With r2SCAN+rVV10, we obtain for the short-circuited Ru(0001)/Pca2_1-HfO₂(001)/Ru(0001) heterostructure (8 cation planes thick, hcp Ru strained to fit the film, abrupt single-domain model, polarization counted from cubic fluorite, polarized from bottom to top, with one O moved from the film's outermost layer into the electrode at the bottom interface, one per 79 Å², neutral cell, planes counted from the interface that the polarization points away from) (remark: not checked against measurements; the electrode is strained by up to 6.4%; the moved atom left the layer that it was put in) a defect-induced band shift in cation layer 7 with respect to the Fermi level of -0.02 eV and a defect-induced band shift in cation layer 8 with respect to the Fermi level of 0.00 eV.
Calculations on a short-circuited WSi₂(110)/wurtzite AlN(0001)/WSi₂(110) capacitor (8 cation planes thick, tetragonal WSi2 strained to fit the film, abrupt single-domain model, polarized from bottom to top, with one N vacancy in the outermost layer at the bottom interface, one per 75 Å², neutral cell, planes counted from the interface that the polarization points away from) with r2SCAN+rVV10 (remark: not checked against measurements; an electrode reconstructed) yield a defect-induced band shift in cation layer 7 with respect to the Fermi level of -0.04 eV and a defect-induced band shift in cation layer 8 with respect to the Fermi level of -0.01 eV.